DFT results

We ran HSE06 on NiCu2 in I4/mmm and found that its volume is 11.4 Å³ per atom.
When 3C-SiC in F-43m is calculated with r²SCAN, the bulk modulus is 227 GPa. Experiment gives it a bulk modulus of 224 GPa (β (cubic)).